Computed values

Crystal  System  Functional  Remark  Spin moment change Δms of the FM slab on coating [μB per molecule]
bare Co(0001)  ordered monolayer of the sulfonic acid C4H10O3S (R-SO3H → RSO3* + ½ H2, R = butyl), 4.76 molecules per nm², 1 per cell  optB88-vdW on rev-vdW-DF2 geometries  not checked against measurements; uncertain by about 0.2 μB  0.0